DFT results

When the reaction O-WCl5* + NH3 → O-WCl4(NH2)* + HCl (co-reactant's ligand exchange; following O-H* + WCl6 → O-WCl5* + HCl; the grafted W is bonded to one O of the surface) on α-cristobalite SiO2(101) slab with 4.9 single Si–OH groups per square nanometer of surface (cell area 1.63 nm²) is calculated with r2SCAN+rVV10, the highest occupied level of the slab (before the step, relative to vacuum) is -8.19 eV, the lowest unoccupied level of the slab (before the step, relative to vacuum) is -6.00 eV, the highest occupied level of the slab (after the step, with any gaseous product gone, relative to vacuum) is -7.73 eV and the lowest unoccupied level of the slab (after the step, with any gaseous product gone, relative to vacuum) is -5.23 eV.

We ran r2SCAN+rVV10 on the etch step (*N)SiF3 + HCl(g) + NH3(g) → *NH + NH3(g) + SiClF3(g) (HCl breaking the last Si-N back bond, with NH3 as the proton's relay; once the site has reacted with 2 HF) on (0001) surface of β-Si3N4 terminated by NH2 (6.0 nm⁻²) and NH (6.0 nm⁻²) (cell area 1.50 nm²) and found that its highest occupied level of the slab (before the step, relative to vacuum) is -4.72 eV, its lowest unoccupied level of the slab (before the step, relative to vacuum) is -0.74 eV, its highest occupied level of the slab (after the step, with any gaseous product gone, relative to vacuum) is -4.27 eV and its lowest unoccupied level of the slab (after the step, with any gaseous product gone, relative to vacuum) is -0.55 eV.

When the etch step F2(g) → F (on the site's neighbour Si) + F (on the site's own Si), with the surface's Si-Si (the named bond) parted (the first reaction of F2 near the Si-Si back bond of (*GeH)(*Si)2SiH) on hydrogen-passivated Si0.5Ge0.5(100)-2×1 surface with a single H bonded to every dimer atom (near the site: one Si that starts bonded to Si at 2.35, Si at 2.36, Si at 2.40 and Ge at 2.41 Å, 1.22 nm² cell) is calculated with r2SCAN+rVV10 (remark: its k-points omit Γ, so the gap may be too wide; one random arrangement of the alloy), the highest occupied level of the slab (before the step, relative to vacuum) is -5.06 eV and the lowest unoccupied level of the slab (before the step, relative to vacuum) is -3.38 eV.

We ran r2SCAN+rVV10 on the reaction Si-H* + GeBr4 → Si-GeBr3* + HBr (ligand exchange on a hydrogen-ended surface) on hydrogen-passivated Si(100)-2×1 surface with one H bonded to each dimer Si atom (cell area 1.18 nm²) (remark: its k-points omit Γ, so the gap may be too wide) and found that its highest occupied level of the slab (before the step, relative to vacuum) is -5.26 eV, its lowest unoccupied level of the slab (before the step, relative to vacuum) is -3.56 eV and its highest occupied level of the slab (after the step, with any gaseous product gone, relative to vacuum) is -5.83 eV.

We ran r2SCAN+rVV10 on the etch step *NH + HI(g) → I (on 1 Ga) + *NH-H (HI splitting its H-I bond) on GaN(10-10) with all outermost Ga and N atoms singly capped by F and H respectively (cell area 0.99 nm²) and found that its highest occupied level of the slab (before the step, relative to vacuum) is -8.09 eV, its lowest unoccupied level of the slab (before the step, relative to vacuum) is -5.20 eV and its change in the cell's outward dipole (at the transition state, from the surface before the step) is -0.07 e Å.